First-principles data

MS1 run on Y8ON in C2, ε_biax = +3% in the (010) plane finished: density of states within about 0.2 eV of the Fermi energy = 1.426 states/eV per atom
HISS run on CuRhNi2Al2 in Amm2 finished: density of states within about 0.2 eV of the Fermi energy = 0.309 states/eV per atom
HSE06 run on Ir7Sn in Fm-3m, under uniaxial strain of +0.8% in the [110] direction finished: density of states within about 0.2 eV of the Fermi energy = 0.510 states/eV per atom
WC run on cubic perovskite BaNbO3 in Pm-3m, at 2 GPa finished: density of states within about 0.2 eV of the Fermi energy = 0.247 states/eV per atom
LDA run on Cu2SnSTe2 in P3m1 (remark: doubtful) finished: density of states within about 0.2 eV of the Fermi energy = 0.605 states/eV per atom
OFR2 run on Pd7Tl in Fm-3m, keeping the Pd7Al lattice finished: density of states within about 0.2 eV of the Fermi energy = 1.293 states/eV per atom
r²SCAN run on K2BaPtO4 in I-4m2, ε_biax = +1% in the (001) plane finished: density of states within about 0.2 eV of the Fermi energy = 1.398 states/eV per atom, E_strained − E_unstrained = 1.954 meV atom⁻¹, mean in-plane normal stress in the tension-positive convention = 1.774 GPa
PBEsol run on BeHgCuTe3 in Imm2 finished: density of states within about 0.2 eV of the Fermi energy = 0.365 states/eV per atom
LDA run on TaNbSe in P4mm, keeping the TaNbS lattice finished: density of states within about 0.2 eV of the Fermi energy = 0.498 states/eV per atom
HSE06 run on SmAg2Zn in C2/c finished: density of states within about 0.2 eV of the Fermi energy = 0.397 states/eV per atom, spin polarization near the Fermi level = 15.51 %, maximum local spin moment = 5.864 Bohr magnetons
PBEsol+SOC run on NpCuPO in P4/nmm finished: density of states within about 0.2 eV of the Fermi energy = 1.281 states/eV per atom, maximum local spin moment = 2.792 Bohr magnetons, highest atom-resolved orbital moment mL in absolute value = 2.325 Bohr magnetons
r2SCAN+D3(BJ) run on Al3PAs2 in P-3m1 (remark: doubtful) finished: density of states within about 0.2 eV of the Fermi energy = 0.319 states/eV per atom
r²SCAN run on Au3Cu in I4/mmm finished: density of states within about 0.2 eV of the Fermi energy = 0.262 states/eV per atom, mean carrier speed at the Fermi energy = 11.98 10⁵ m/s, polycrystalline shear modulus in the Voigt-Reuss-Hill approximation = 17.16 GPa, Young's modulus E in the Hill approximation = 49.67 GPa, C11 = 164.5 GPa, C12 = 160.5 GPa
MS2 run on CoCu5 in C2/m finished: density of states within about 0.2 eV of the Fermi energy = 0.349 states/eV per atom, spin polarization near the Fermi level = -15.37 %, maximum local spin moment = 1.764 Bohr magnetons
PBEsol run on LaAgInGa2 in Imm2, keeping the LaCuInGa2 lattice finished: density of states within about 0.2 eV of the Fermi energy = 0.275 states/eV per atom
PBEsol run on LaYNi2Ge4 in Amm2, +0.75% biaxial strain in the (001) plane finished: density of states within about 0.2 eV of the Fermi energy = 0.445 states/eV per atom, E_strained − E_unstrained = 0.830 meV atom⁻¹, mean in-plane normal stress in the tension-positive convention = 1.050 GPa
optB88-vdW run on In5N2Sb3 in Imm2, P = 3 GPa finished: density of states within about 0.2 eV of the Fermi energy = 0.258 states/eV per atom
r2SCAN-L run on Mg2RuCu in P4/mmm, +3% (110) biaxial strain, out-of-plane dimension fixed finished: density of states within about 0.2 eV of the Fermi energy = 0.489 states/eV per atom, mean carrier speed at the Fermi energy = 4.191 10⁵ m/s, E_strained − E_unstrained = 18.47 meV atom⁻¹, mean in-plane normal stress in the tension-positive convention = 6.408 GPa
PBEsol run on SnZn4Te5 in R-3m finished: density of states within about 0.2 eV of the Fermi energy = 0.209 states/eV per atom
r²SCAN run on Nb5Al2C2N in R-3m finished: density of states within about 0.2 eV of the Fermi energy = 0.256 states/eV per atom
PBEsol+D3(BJ) run on LaAu2Li2 in I4/mmm finished: density of states within about 0.2 eV of the Fermi energy = 0.454 states/eV per atom
PBEsol run on MnAu2Sn in Fm-3m, under uniaxial strain of +1.5% in the [111] direction finished: density of states within about 0.2 eV of the Fermi energy = 0.316 states/eV per atom, mean carrier speed at the Fermi energy = 7.835 10⁵ m/s, spin polarization near the Fermi level = -36.26 %, maximum local spin moment = 3.903 Bohr magnetons, MCA energy (positive for easy-axis anisotropy) = 0.039 meV atom⁻¹, E_MCA/V (easy axis positive) = 0.344 MJ/m³
HSE06 run on CdAg4As2 in R-3m, keeping the MgAg4As2 lattice finished: density of states within about 0.2 eV of the Fermi energy = 0.111 states/eV per atom
PBEsol run on La2Au6In in Fm-3m, keeping the Sr2Au6In lattice (remark: doubtful) finished: density of states within about 0.2 eV of the Fermi energy = 0.562 states/eV per atom